First-principles data

r²SCAN run on Cd4SeTeS2 (Amm2) finished: bulk modulus B = 53 GPa
PBEsol run on La2Ir2Cu (Immm), (100) surface, 8.6 Å film finished: E_surf = 1.25 J m⁻²
PBEsol run on (10-10)-oriented Ag3Ca3AsSb2 surface (P-62m), 12.7 Å film (remark: doubtful) finished: work function = 3.04 eV
r²SCAN run on (100)-oriented Co5Fe2Ge surface (Pbam), 9.7 Å film finished: work function = 4.18 eV
MACE-MPA-0 (machine-learned potential) run on Pd4P (I4_1/a) (remark: without LO-TO splitting) finished: top zone-centre optical mode = 313 cm-1
MVS run on V3SrO7 (Pmmn), Cl substituting for O (Cl_O) (2-fold site), 7.14% Cl finished: total magnetic moment per cell = 7.004 μB, largest local spin magnetic moment μ_spin = 1.787 μB
BEEF-vdW run on magnesium boron nitride (Mg3BN3) (P6_3/mmc), Ta substituting for Mg (Ta_Mg) (3-fold site), 1 in 24 (remark: doubtful: it includes the strain energy of another functional's geometry) finished: substitutional energy = 2.98 eV
rVV10 run on Sn3TiS7Te (P3m1), Se substituting for S (Se_S) (site 2 of 7), 1 in 21 finished: substitutional energy = 0.41 eV
r2SCAN+rVV10 run on PdZrTe4 (P-3m1) finished: a-axis lattice constant = 4.007 Å, c-axis length = 12.13 Å
PET-OMAD-S (machine-learned potential) run on Au7Cu2 (P-62m), (10-10) surface, 13.3 Å film finished: E_surf = 1.25 J m⁻²
r²SCAN run on Ni2Pt2Ru3IrSi8 (Cm) finished: atomic volume = 13.1 Å³/atom
LDA run on Zn8SSe7 (Cm), neutral Se vacancy (site 5 of 5), 32-atom cell, from the pure elements (remark: doubtful: it includes the strain energy of another functional's geometry) finished: defect formation enthalpy ΔH_f = 3.93 eV